First-principles data

Q: What does rev-vdW-DF2 give for the band of the Si-O stretch of OH bonded to Si (mixed with the motion of the slab's own bonds; the higher in wavenumber of 2 such; one mode per cell) at the reacting site after the step O-SiH3* + H2O → O-SiH2(OH)* + H2 (earlier: SiH3(NiPr2) binds at O-H and loses NiPr2 as HNiPr2) on α-cristobalite SiO2(101) with 4.9 single silanols per nm² (1.6 nm² cell) (remark: not checked against measurements; the product may have lower forms)?
A: The out-of-plane IR intensity per cell is 110 km/mol.

Task: estimate the rev-vdW-DF2 result for the band of the symmetric Si-H stretch of SiH2 bonded to Ge and Si (one mode per cell) at the reacting site before the step SiH2* → SiH* + H* (bridging neighbouring atoms of two dimers in one row (Si and Ge)) on (001)-oriented silicon (2×1 surface, bare apart from the active site) (in-plane cell area of 2.4 nm²) (remark: not checked against measurements).
Answer: out-of-plane IR intensity per cell 28 km/mol